Simulation summary

| compound | symmetry | system | functional | result |
|---|---|---|---|---|
| BaPd2(0001) | P6/mmm | - | PBE | work function 1.79 eV |
| NaLiAgTaS4 | I222 | - | r²SCAN+rVV10 | calculated band gap 2.05 eV |
| Nd2Rh2CuGe3 | Amm2 | - | r²SCAN | volume 19.0 Å³ per atom |
| YRe2SiC | Cmcm | hydrogen interstitial | r²SCAN | binding energy of one added H atom -0.61 eV; volume that one added H atom takes up 3.4 Å³; change of the cell's net moment with one H atom added 0.00 μB |